## clean Cu(100), O atom (in ClMoO2; bonded to Mo, and to 2 Cu of the surface) of reacted MoO2Cl2 (split into ClMoO2 (on Cu) and Cl (on Cu)), 0.99 nm⁻² coverage
r²SCAN+rVV10 results
remark: other products may be lower
O–Mo bond length: 1.79 Å
shortest adsorbate–surface O–Cu distance: 2.06 Å
O-Cu bond length to surface (max): 2.10 Å
height relative to the topmost heavy atom of the surface before adsorption: 1.7 Å

## non-crystalline InGaZnO4 carrying 6.9 OH per nm² of surface, O atom (bonded to Mo; accepting an H bond from O) of intact adsorbed MoO2Cl2, 0.86 nm⁻² coverage
r²SCAN+rVV10 results
remark: one small patch, and a learned potential made the glass; the surface is metastable, as it has a lower form; partly dissociated, with a bond stretched by over 18%; at best metastable, as a reacted form is lower; a bond of the surface opens
O–Mo bond length: 1.71 Å
d(H···A) of the H-bond accepted from O: 1.68 Å
height relative to the topmost heavy atom of the surface before adsorption: 0.0 Å

## HfO2(-111) (monoclinic, fluorinated, F coverage 18.3 nm⁻²), O atom (bonded to Mo, and to Hf of the surface) of intact adsorbed MoO2Cl2, 0.76 nm⁻² coverage
r²SCAN+rVV10 results
remark: the surface is metastable, as it has a lower form; a bond of the surface opens
O–Mo bond length: 1.75 Å
O–Hf(surf) bond length: 2.18 Å
height relative to the topmost heavy atom of the surface before adsorption: 0.0 Å